TiN (space group Fm-3m), open step along [11-2] on the Ti-terminated (111) surface, (7 11 9) vicinal, terrace width 13.4 Å, one-layer-high step, no reconstruction, 2nd most stable edge termination in PBEsol at μ midway between the elemental limits, lowest-CN atom Ti (CN = 2), stoichiometric, 4-coordinated Ti (cutoff 2.53 Å) / DFT (PBEsol) / outward displacement from the bulk site (normal to the vicinal surface): -0.12 Å / mean change in its bond lengths from the bulk: -2.6 % / centre of its occupied d states (relative to the Fermi level): -2.91 eV
amorphous In-Ga-O with In:Ga = 1:1, O atom (bonded to 3 In; 2.84 Å from the defect) at an O vacancy holding one H (charge -1; as H on metal; the missing O was bonded to 1 In and 2 Ga; nearest metals Ga at 2.0 Å, Ga at 2.2 Å, In at 2.3 Å, In at 2.8 Å and In at 3.5 Å) / HSE06 on r²SCAN geometries (remark: such values missed their lab check; a learned potential made the glass; metals trap two of the electrons, and in HSE06 such forms are almost never as stable as charge +1; includes a lasting rearrangement of the glass) / quadrupole coupling C_Q of ¹⁷O: 6.13 MHz